Computed values

cubic SrTiO₃ (Pm3̄m, cubic), calcium-for-strontium substitution (Ca(Sr)); HSE (remark: the carriers may be the host's own; a charge may not be stable; the host's gap is unsure); trap level E_t − E_v (0/2+): 0.66 eV; trap depth E_c − E_t (0/2+): 2.67 eV
CaF2 (Fm-3m), C on F's site; G0W0 from r²SCAN + r²SCAN relaxation energies (remark: a charge may not be stable; an unsure finite-size correction; the host's gap may be too narrow; not converged with the cell's size; not checked against measurements); trap level E_t − E_v (3-/2-): 11.12 eV
monoclinic HfO2 (P21/c), Sn on Hf's site next to interstitial H, net spin 0 μB at charge -1 and 1 μB at charge -2, in a metastable form at charge -2; DD-r²SCAN (remark: one charge is never the lowest (negative U); the pair isn't bound at some charges); trap level E_t − E_v (2-/1-): 5.78 eV; trap depth E_c − E_t (2-/1-): 0.80 eV
alpha-Al₂O₃, silicon-for-aluminum substitution (Si(Al)), total spin moment of 0 μB in the +1 charge state and 1 μB in the 0 charge state; HISS (remark: one charge is never the lowest (negative U); this method missed its lab check); trap level E_t − E_v (0/1+): 8.39 eV; trap depth E_c − E_t (0/1+): 1.05 eV
ordered Mg₀.₁₂₅Zn₀.₈₇₅Se (F4̄3m, cubic), molybdenum interstitial defect (Moᵢ), ordered alloy; r²SCAN with HSE06 band edges (remark: a lower state may be missing; less sure for a partly filled d or f shell; an unsure finite-size correction; the host's gap may be too narrow); trap level E_t − E_v (2+/3+): 0.74 eV; trap depth E_c − E_t (2+/3+): 1.76 eV
Ga7AlAs8 (F-43m), Sb on Al's site, an ordered alloy; G0W0 from r²SCAN + r²SCAN relaxation energies (remark: spin-orbit coupling matters here, and is left out; not converged with the cell's size; not checked against measurements); trap level E_t − E_v (1+/2+): 0.85 eV; trap level E_t − E_v (0/1+): 1.27 eV
rhombohedral Sb2Te3 (R-3m), interstitial Fe; HSE (remark: an unsure finite-size correction; a lower state may be missing; spin-orbit coupling matters here, and is left out; less sure for a partly filled d or f shell; this method missed its lab check); trap level E_t − E_v (1+/2+): 0.41 eV; trap depth E_c − E_t (1+/2+): 0.06 eV
a vacancy of Pt beside an adatom of H in free-standing monolayer 1T-PtSe2; dielectric-dependent range-separated hybrid r²SCAN (remark: an unsure charge correction; such values missed their lab check); trap level E_t − E_v (2-/1-): 2.66 eV; trap depth E_c − E_t (2-/1-): -0.19 eV; (-1/-2) charge transition level relative to the vacuum level: -3.78 eV
alpha-quartz SiO₂, phosphorus-for-silicon substitution complexed with a boron-for-silicon substitution (P(Si)–B(Si)), spin magnetic moments of 1 and 0 μB in charge states -1 and -2, respectively, metastable in charge state -2; DD-r²SCAN (remark: one charge is never the lowest (negative U); the pair isn't bound at some charges); trap level E_t − E_v (2-/1-): 8.30 eV; trap depth E_c − E_t (2-/1-): 2.28 eV
cubic Sc₂O₃ (Ia3̄, cubic), ruthenium-for-scandium substitution (Ru(Sc)), lattice site of multiplicity 8 and Wyckoff letter a, bonded to 6 O, bond lengths averaging 2.12 Å; DD-RSH-CAM (remark: less sure for a partly filled d or f shell; the host's gap may be too wide); trap level E_t − E_v (1+/2+): 2.35 eV; trap depth E_c − E_t (1+/2+): 4.93 eV; trap level E_t − E_v (0/1+): 3.51 eV; trap depth E_c − E_t (0/1+): 3.77 eV; trap level E_t − E_v (1-/0): 4.60 eV; trap depth E_c − E_t (1-/0): 2.67 eV
zinc-blende GaAs (F4̄3m, cubic), arsenic vacancy defect complexed with a silicon-for-arsenic substitution (Vac(As)–Si(As)), spin magnetic moments of 1 and 0 μB in charge states -1 and -2, respectively, metastable in charge state -1; HISS (remark: one charge is never the lowest (negative U); the pair isn't bound at some charges; this method missed its lab check); trap level E_t − E_v (2-/1-): 1.28 eV; trap depth E_c − E_t (2-/1-): 0.44 eV
MgAl₂O₄ spinel (Fd3̄m, cubic), sodium-for-aluminum substitution (Na(Al)); DD-RSH-CAM (remark: the host's gap may be too wide); trap level E_t − E_v (1+/2+): 1.52 eV; trap depth E_c − E_t (1+/2+): 7.71 eV; trap level E_t − E_v (0/1+): 2.02 eV; trap depth E_c − E_t (0/1+): 7.21 eV
diamond cubic Si (Fd-3m), Au on Si's site next to Bi on Si's site, in its lowest form at each charge; r²SCAN (remark: the spin is unsure); trap level E_t − E_v (0/1+): 0.11 eV; pressure coefficient of the (+1/0) charge transition level with respect to the valence band edge: -4 meV/GPa; pressure derivative of the (+1/0) level depth below the conduction-band minimum: -14 meV/GPa
Ti_ad on free-standing ML 2H-WSe₂ at 4% tensile biaxial strain; r²SCAN+rVV10 (remark: such values missed their lab check); trap level E_t − E_v (1+/2+): -0.22 eV; trap depth E_c − E_t (1+/2+): 1.34 eV; (+2/+1) charge transition level relative to the vacuum level: -5.62 eV
Mo interstitial in a-Zr₂Al₂O₇, averaged over the lowest-energy site in each cell; HSE06 on r²SCAN geometries (remark: not checked against measurements; a learned potential made the glass); trap level E_t − E_v (4+/5+): 1.88 eV
rutile GeO2 (P42/mnm), Cr on Ge's site, net spin 2 μB at charge 0 and 3 μB at charge -1; DD-r²SCAN; trap level E_t − E_v (1-/0): 1.74 eV; trap depth E_c − E_t (1-/0): 3.26 eV
corundum-type Ga₂O₃, rhodium-for-gallium substitution (Rh(Ga)); DD-RSH-CAM (remark: less sure for a partly filled d or f shell; the carriers may be the host's own; a charge may not be stable; the host's gap may be too wide); trap level E_t − E_v (3+/4+): 0.73 eV; trap depth E_c − E_t (3+/4+): 5.17 eV; trap level E_t − E_v (2+/3+): 0.98 eV; trap depth E_c − E_t (2+/3+): 4.92 eV
3C-SiC, platinum-for-silicon substitution (Pt(Si)), most stable configuration of each charge state; HSE (remark: the spin is unsure; not checked against measurements); trap level E_t − E_v (1-/0): 1.76 eV; pressure coefficient of the (0/-1) charge transition level with respect to the valence band edge: 6 meV/GPa; pressure derivative of the (0/-1) level depth below the conduction-band minimum: -8 meV/GPa
anatase (TiO₂), yttrium-for-titanium substitution complexed with a nitrogen-for-oxygen substitution (Y(Ti)–N(O)), most stable configuration of each charge state; DD-r²SCAN (remark: the pair may not be bound; its two charges lie on unlike sites or axes; not checked against measurements); trap level E_t − E_v (2-/1+): 2.55 eV; pressure coefficient of the (+1/-2) charge transition level with respect to the valence band edge: -6 meV/GPa; pressure derivative of the (+1/-2) level depth below the conduction-band minimum: 4 meV/GPa
h-BN (P6₃/mmc, hexagonal), oxygen-for-nitrogen substitution (O(N)), total spin moment of 0 μB in the +1 charge state and 1 μB in the 0 charge state; HSE; trap level E_t − E_v (0/1+): 4.81 eV; trap depth E_c − E_t (0/1+): 0.74 eV; vs observed: BN (hexagonal, P63/mmc): defect level below the conduction band 0.56 eV (for O, donor, O on N site, temperature-dependent resistivity)